- V$_{2}$OH$_{2}$F$_{2}$ (C2/c): PBEsol polycrystalline shear modulus in the Voigt-Reuss-Hill approximation 36.93 GPa, VRH-averaged elastic modulus E 95.42 GPa, highest Γ-point phonon frequency of the simulation cell 1743 cm^-1, highest spin magnetic moment among all atomic sites 1.484 μB, Poisson's ratio from the Hill-averaged bulk and shear moduli 0.292, longitudinal sound velocity v$_{l}$ (polycrystalline) 5.988 km/s
- Pd5Cu7 (C2/m), Pt substituting for Pd (next to 10 Cu and 2 Pd), 6.67% Pt: r2SCAN+D3(BJ) density of electronic states g(E) within roughly 0.4 eV on either side of the Fermi level 0.470 states/eV per atom
- BiGaO$_{3}$ (Pmc2$_{1}$), Sn$_{\mathrm{Bi}}$ defect, substitution level 1/6: PBEsol calculated max. energy gap near E$_{F}$ 0.898 eV, calculated energy of the lowest unoccupied state relative to the highest occupied state 0.137 eV
- LiMgLa$_{2}$Au$_{4}$Zn$_{4}$ (C2/m): SevenNet-l3i5 (machine-learned potential) bulk modulus 62 GPa
- Mo$_{2}$Ir$_{3}$Rh$_{3}$ (P-6m2), neutral N$_{\mathrm{i}}$ defect, 24-atom supercell, referenced to the pure elements: r2SCAN+rVV10+SOC (remark: doubtful: it includes the strain energy of another functional's geometry) formation enthalpy 2.10 eV
- VTa$_{2}$NbC$_{4}$ (R-3m): r2SCAN+SOC density of electronic states g(E) within roughly 0.2 eV on either side of the Fermi level 0.371 states/eV per atom
- WAl$_{3}$ (C2/m): r²SCAN a 16.35 Å, length of lattice vector b 3.610 Å, lattice constant c 8.300 Å
- (001) Ca$_{3}$VN$_{3}$ surface (Cmcm), 7.5-Å-thick slab: r²SCAN ionisation energy 2.98 eV